{"compound": "FeCoPdCu", "space_group": "Pmmm", "method": "GGA-PBE", "total magnetic moment per atom [μ_B/atom]": 1.23}
{"compound": "Ti9Nb", "space_group": "P-6m2", "system": "at 5 gigapascals", "method": "r²SCAN", "computed VBM–CBM gap [eV]": 0.00, "expt.": "Nb0.1Ti0.9 (alloy) at ambient pressure: band gap = 0 eV (a metal, no gap)"}
{"compound": "MgZn5O6", "space_group": "Cm", "method": "BLYP", "atomic volume [Å^3/atom]": 12.8}
{"compound": "cadmium(II) chloride", "space_group": "R-3m", "system": "+1.5% [1-100]/[0001] shear strain", "method": "optB88-vdW", "strain energy per atom [meV/atom]": 0.128, "shearing stress [GPa]": 0.108}
{"compound": "Ge7C", "space_group": "P3m1", "method": "GFN1-xTB (tight binding)", "frequency of the lowest Γ-point optical mode (negative values denote imaginary frequencies) [cm-1]": 35.35}
{"compound": "BaVSe3", "space_group": "P63/mmc", "system": "opposite spins on successive (0001) layers", "method": "GGA-PBEsol", "computed VBM–CBM gap [eV]": 0.00}
{"compound": "Ba2HfRuO6", "space_group": "P4/mmm", "system": "+0.8% biaxial strain in the (001) plane", "method": "GGA-PBEsol", "remark": "not the ground state; doubtful", "strain energy per atom [meV/atom]": 1.944, "⟨σ∥⟩ (tension positive) [GPa]": 2.848}
{"compound": "Ge3SiO8", "space_group": "C2/m", "method": "GGA-PBEsol", "remark": "doubtful: it includes the strain energy of another functional's geometry", "E_f [eV/atom]": -1.99}
{"compound": "SnPt2Se3S3", "system": "two-dimensional structure", "method": "PBE+D3(BJ)", "cell parameter a [Å]": 3.683, "mean nearest-neighbour (NN) spacing [Å]": 2.510, "vertical distance between the top and bottom atoms [Å]": 13.02}
{"compound": "HfSnZr2O6S2", "space_group": "Fmm2", "method": "SevenNet-0 (machine-learned potential)", "remark": "doubtful: it relaxed to a cell whose proportions differ from the given one's by over 8%", "atomic volume [Å^3/atom]": 15.7}
{"compound": "TiMoCu", "space_group": "F-43m", "system": "in the TiMoAl lattice", "method": "r²SCAN", "average DOS within approximately ±0.2 eV of the Fermi level [states/eV per atom]": 0.353, "average vF [10⁵ m/s]": 2.366, "spin polarisation near the Fermi level [%]": -46.29, "largest atomic spin magnetic moment [μ_B]": 1.529}
{"compound": "Sb2Ni2Ga2O9", "space_group": "Pbam", "method": "PBE+U", "largest atomic spin magnetic moment [μ_B]": 1.640}